Computed values

1. TaVCo2Ge2 (Pm, monoclinic): r²SCAN shifted to the HSE06 gap refractive index (589 nm, nearly ⊥ ab plane) 5.75, refractive index for 589 nm light polarised at an angle of 7° to the a-axis 5.92, refractive index for 589 nm light polarised parallel to the b-axis 5.97
2. CrV(PO4)2 (P1, triclinic): r²SCAN+U shifted to the HSE06 gap refractive index for 589 nm light polarised at an angle of 61° to the a-axis 1.87, refractive index n for 589 nm light polarised at 55° to the c axis 1.88, refractive index for 589 nm light polarised at an angle of 29° to the a-axis 1.92
3. Rb3ReBr2F6 (C2/m, monoclinic): r²SCAN shifted to the HSE06 gap refractive index for 589 nm light polarised at an angle of 4° to the a-axis 1.50, refractive index for 589 nm light polarised parallel to the b-axis 1.52, refractive index (589 nm, nearly ⊥ ab plane) 1.53
4. NbVCo2Sn2 (Pm, monoclinic): r²SCAN shifted to the HSE06 gap refractive index for 589 nm light polarised parallel to the b-axis 7.40, refractive index for 589 nm light polarised at an angle of 10° to the a-axis 7.65, refractive index n for 589 nm light polarised at 30° to the c axis 7.97
5. Bi2Sn3Se6 (R-3m, rhombohedral): r²SCAN+rVV10 shifted to the HSE06 gap ordinary refractive index at 589 nm 5.29, RI at 589 nm (along c) 6.09
6. RbCaInCl4 (I4mm): r²SCAN+rVV10 shifted to the HSE06 gap ordinary refractive index at 589 nm 1.79, RI at 589 nm (along c) 1.82
7. RbKH2Br4 (I422, tetragonal): r²SCAN+rVV10 shifted to the HSE06 gap ordinary refractive index at 589 nm 1.82, RI at 589 nm (along c) 1.64
8. BaAuScTe3 (Pnma, orthorhombic): r²SCAN+rVV10 shifted to the HSE06 gap refractive index n along [100] at λ = 589 nm 3.71, refractive index for 589 nm light polarised parallel to the b-axis 3.76, RI at 589 nm (along c) 4.47
9. C7H10N2O2 (P-1): r²SCAN+rVV10 shifted to the HSE06 gap n (λ = 589 nm, E at 26° to b) 1.50, refractive index n for 589 nm light polarised nearly normal to the b–c plane 1.81, refractive index n for 589 nm light polarised at 19° to the c axis 1.90
10. K4TeO5 (I4, tetragonal): r²SCAN shifted to the HSE06 gap ordinary refractive index at 589 nm 1.73, RI at 589 nm (along c) 1.64
11. Cs4La3ErS8 (R-3m, rhombohedral): r²SCAN+rVV10 shifted to the HSE06 gap ordinary refractive index at 589 nm 2.28, RI at 589 nm (along c) 2.19
12. Li3Mg2SbS6 (C2/m): r²SCAN shifted to the HSE06 gap refractive index n for 589 nm light polarised at 31° to the c axis 2.61, refractive index for 589 nm light polarised at an angle of 12° to the a-axis 2.71, refractive index for 589 nm light polarised parallel to the b-axis 2.73